Calculated properties

When K2TlAs5S9 (space group P1, No. 1) is calculated with r²SCAN+rVV10, the theoretical energy band gap is 1.84 eV.

We ran r²SCAN+rVV10 on K2RhC2 (space group P-3m1, No. 164) and found that its theoretical energy band gap is 0.00 eV.